the tetragonal (P42/nmc) phase of HfO₂ doped with Mg on 6.25% of cation sites, with 3.12% of the O sites vacant for charge compensation (Hf₃₀Mg₂O₆₂ SQS supercell, one configuration, matched to the polar phase's (001) plane at -2% biaxial strain, own lowest-energy orientation) was studied in r²SCAN+rVV10 (remark: the tetragonal cell is distorted, and is tetragonal only on average), where its mean atomic charge of Mg from Bader analysis equals 1.76 e, its mean atomic charge of Hf from Bader analysis equals 2.73 e and its mean atomic charge of O from Bader analysis equals -1.38 e.